Computed values

According to transition-state theory on optB88-vdW//r2SCAN+rVV10, the reaction C5H7O2* + H* → Hacac at a full inhibitor layer of acetylacetone (enol) (bound by Hacac + OH* → C5H7O2* + H2O; 2.0 per nm²) on amorphous TiO₂ surface bearing 4.1 OH groups per nm² (1.46 nm² of surface per supercell) (remark: r2SCAN+rVV10 missed its lab check on layers' densities and losses; one patch of a glass that a learned potential made) has a k_B T² d ln k_des/dT for the gaseous product at 250 °C of 1.49 eV and a decadic logarithm of the rate constant for release of the gaseous product from the surface in s⁻¹ at 250 °C of 3.7.

At the transition-state theory on HSE06-D3(BJ)//r2SCAN+rVV10 level, the reaction O-H* + Ru(EtCp)2 → O-Ru(EtCp)* + EtCpH (Ru(EtCp)2 = bis(ethylcyclopentadienyl)ruthenium) at a full inhibitor layer of butanoic acid (bound by nPrCOOH + OH* → C4H7O2* + H2O; 3.4 per nm²), less one molecule per cell, on amorphous SiO₂ surface bearing 4.1 OH groups per nm² (1.45 nm² surface unit cell, gas-phase pressure of 10 Pa) (remark: not checked against measurements; one patch of a glass that a learned potential made; the separated products may be too high; the slab has a lower form; with estimated vibrations) shows a k_B T² d ln k_des/dT for the gaseous product at 250 °C of 0.79 eV and a decadic logarithm of the rate constant for release of the gaseous product from the surface in s⁻¹ at 250 °C of 10.1.

According to transition-state theory on HSE06-D3(BJ)//r2SCAN+rVV10, the reaction OH* + BuPO3H2 → O2P(OH)Bu* + H2O (BuPO3H2 = butylphosphonic acid) on amorphous HfO₂ surface bearing 6.7 OH groups per nm² (1.19 nm² surface unit cell, gas-phase pressure of 10 Pa) (remark: not checked against measurements; one patch of a glass that a learned potential made; with estimated vibrations) has a k_B T² d ln k_des/dT for the gaseous product at 250 °C of 0.45 eV and a decadic logarithm of the rate constant for release of the gaseous product from the surface in s⁻¹ at 250 °C of 12.7.

At the transition-state theory on optB88-vdW//r2SCAN+rVV10 level, the reaction N-H* + HfCl4 → N-HfCl3* + HCl at a full inhibitor layer of methanesulfonic acid (bound by MeSO3H + NH2* → CH3SO3* + NH3; 3.4 per nm²), less one molecule per cell, on NH₂/NH-terminated amorphous Si₃N₄ (4.3 NH₂/nm², 4.3 NH/nm²) (1.16 nm² surface unit cell, gas-phase pressure of 10 Pa) (remark: not checked against measurements; its edge-sharing tetrahedra may be unusually reactive; one patch of a glass that a learned potential made; the slab has a lower form; with estimated vibrations) shows a k_B T² d ln k_des/dT for the gaseous product at 250 °C of 0.42 eV and a decadic logarithm of the rate constant for release of the gaseous product from the surface in s⁻¹ at 250 °C of 11.7.

At the transition-state theory on ωB97M-V//r2SCAN+rVV10 level, the reaction O-H* + HfCp2Cl2 → O-Hf(C5H5)2Cl* + HCl (HfCp2Cl2 = dichlorobis(cyclopentadienyl)hafnium) on amorphous Al₂O₃ surface bearing 7.2 OH groups per nm² (1.11 nm² surface unit cell, gas-phase pressure of 10 Pa) (remark: not checked against measurements; one patch of a glass that a learned potential made; the slab has a lower form; with estimated vibrations) shows a k_B T² d ln k_des/dT for the gaseous product at 250 °C of 0.22 eV and a decadic logarithm of the rate constant for release of the gaseous product from the surface in s⁻¹ at 250 °C of 12.6.

At the transition-state theory on optB88-vdW//r2SCAN+rVV10 level, the reaction C4H12NOSi* + H2O → C4H13NOSi + OH* at a full inhibitor layer of bis(dimethylamino)dimethylsilane (bound by SiMe2(NMe2)2 + H* → SiC4H12N* + C2H7N; 3.1 per nm²) on amorphous Ta2O5 with 4.7 OH per nm² (1.27 nm² cell, gas at 10 Pa) (remark: r2SCAN+rVV10 missed its lab check on layers' densities and losses; one patch of a glass that a learned potential made; the slab has a lower form) shows a k_B T² d ln k_des/dT for the gaseous product at 250 °C of 0.75 eV and a decadic logarithm of the rate constant for release of the gaseous product from the surface in s⁻¹ at 250 °C of 10.9.

According to transition-state theory on optB88-vdW//r2SCAN+rVV10, the reaction C6H15O3Si* + H2 → Si(nPr)(OMe)3 + H* at a full inhibitor layer of trimethoxy(propyl)silane (bound by Si(nPr)(OMe)3 → SiC6H15O3* + ½ H2; 1.9 per nm²) on clean Ru(0001) surface (1.57 nm² surface unit cell, gas-phase pressure of 10 Pa) (remark: r2SCAN+rVV10 missed its lab check on layers' densities and losses; the reference surface relaxed to a lower form) has a k_B T² d ln k_des/dT for the gaseous product at 250 °C of 1.19 eV and a decadic logarithm of the rate constant for release of the gaseous product from the surface in s⁻¹ at 250 °C of 8.3.